{"formula": "α-cristobalite SiO₂(101) slab terminated by single silanols at a coverage of 4.9 nm⁻²", "case": "reaction O-[C3H9Si]* + MoO2Cl2 → O-MoOCl2(O[C3H9Si])* at a full inhibitor layer of (dimethylamino)trimethylsilane (bound by SiMe3(NMe2) + H* → SiC3H9* + C2H7N; 2.5 per nm²), at a gas pressure of 10 Pa, in a 1.63 nm² simulation cell", "xc": "transition-state theory on rev-vdW-DF2//r²SCAN+rVV10", "remark": "not checked against measurements; the product can fall back, so it assumes a further step that takes 1 s; with estimated vibrations", "log10 of the net rate per site in s⁻¹, ignoring competing reactions (250 °C)": -17.8, "log10 of the net rate per site in s⁻¹, ignoring competing reactions (400 °C)": -14.3, "log10 of the net rate per site in s⁻¹, ignoring competing reactions (550 °C)": -13.0}
{"formula": "amorphous Si₃N₄ film surface with NH₂ and NH site densities of 4.3 and 4.3 nm⁻², respectively", "case": "reaction N-H* + Ru(tmm)(CO)3 → N-Ru(CO)3(tmm·H)* (Ru(tmm)(CO)3 = tricarbonyl(trimethylenemethane)ruthenium) at a full inhibitor layer of hexafluoroacetylacetone (enol) (bound by Hhfac + NH2* → C5HO2F6* + NH3; 1.7 per nm²), at a gas pressure of 10 Pa, in a 1.16 nm² simulation cell", "xc": "transition-state theory on r²SCAN+rVV10", "remark": "not checked against measurements; from a constrained structure, not a true saddle; its edge-sharing tetrahedra may be unusually reactive; one patch of a glass that a learned potential made; the product can fall back, so it assumes a further step that takes 1 s; the slab has a lower form; with estimated vibrations", "log10 of the net rate per site in s⁻¹, ignoring competing reactions (150 °C)": -28.4, "log10 of the net rate per site in s⁻¹, ignoring competing reactions (250 °C)": -23.4, "log10 of the net rate per site in s⁻¹, ignoring competing reactions (350 °C)": -21.5}
{"formula": "pristine Ru(0001)", "case": "reaction Hf(OtBu)4 → C16H35HfO4* + H* (by C-H scission; Hf(OtBu)4 = tetrakis(tert-butoxo)hafnium) at a full inhibitor layer of butanal (bound by butanal → C4H7O* + ½ H2; 3.8 per nm²), at a gas pressure of 10 Pa, in a 1.57 nm² simulation cell", "xc": "transition-state theory on optB88-vdW//r²SCAN+rVV10", "remark": "not checked against measurements; assumes that the H is carried off; the inhibitors move aside, over an unknown barrier; with estimated vibrations", "log10 of the net rate per site in s⁻¹, ignoring competing reactions (150 °C)": -9.1, "log10 of the net rate per site in s⁻¹, ignoring competing reactions (250 °C)": -8.4, "log10 of the net rate per site in s⁻¹, ignoring competing reactions (350 °C)": -8.0}
{"formula": "non-crystalline HfO₂ with 6.7 surface OH groups per square nanometer", "case": "reaction O-H* + Hf(MeCp)2Me(OMe) → O-Hf(MeCp)2Me* + MeOH (Hf(MeCp)2Me(OMe) = methoxo(methyl)bis(methylcyclopentadienyl)hafnium) at a full inhibitor layer of (dimethylamino)trimethylsilane (bound by SiMe3(NMe2) + H* → SiC3H9* + C2H7N; 2.5 per nm²), less one molecule per cell,, at a gas pressure of 10 Pa, in a 1.19 nm² simulation cell", "xc": "transition-state theory on r²SCAN+rVV10", "remark": "not checked against measurements; one patch of a glass that a learned potential made; with estimated vibrations", "log10 of the net rate per site in s⁻¹, ignoring competing reactions (150 °C)": -11.3, "log10 of the net rate per site in s⁻¹, ignoring competing reactions (250 °C)": -10.2, "log10 of the net rate per site in s⁻¹, ignoring competing reactions (350 °C)": -9.4}
{"formula": "pristine W(110)", "case": "reaction HfCl4 → HfCl3* + Cl* at a full inhibitor layer of diethyl disulfide (bound by Et2S2 → 2 C2H5S*; 2.7 per nm²), less one molecule per cell,, at a gas pressure of 10 Pa, in a 1.48 nm² simulation cell", "xc": "transition-state theory on rev-vdW-DF2//r²SCAN+rVV10", "remark": "not checked against measurements; from a constrained structure, not a true saddle; the inhibitors move aside, over an unknown barrier; the rate leaves out the wait in a deeper state, so may be far too fast; the top may be a constrained point on the way into the layer; with estimated vibrations", "log10 of the net rate per site in s⁻¹, ignoring competing reactions (150 °C)": 3.5, "log10 of the net rate per site in s⁻¹, ignoring competing reactions (250 °C)": 2.8, "log10 of the net rate per site in s⁻¹, ignoring competing reactions (350 °C)": 2.2}